Calculated properties

crystal & symmetry & system & theory & remark & lowest stable charge state q [e] \\
\hline
ordered In0.25Al0.75P & P-43m & Li substitutional on Al (Li_Al), alloy with an ordered atomic arrangement & DD-RSH-CAM & - & -2 \\
monoclinic HfO2 & P21/c & Ba on Hf's site & HSE06 hybrid DFT & a further charge may be stable & -2 \\
ordered Ga0.25Al0.75P & P-43m & interstitial N (N_i), alloy with an ordered atomic arrangement & DD-RSH-CAM & a lower state may be missing; this method missed its lab check & -1 \\
Si2CN4 & Aea2 & Nb substitutional on C (Nb_C) & r2SCAN with HSE06 band edges & the carriers may be the host's own; a charge may not be stable; this method missed its lab check & -3 \\
GaAlSb2 & P-4m2 & Ir on Al's site, an ordered alloy & HSE06 hybrid DFT & a charge may not be stable & -2 \\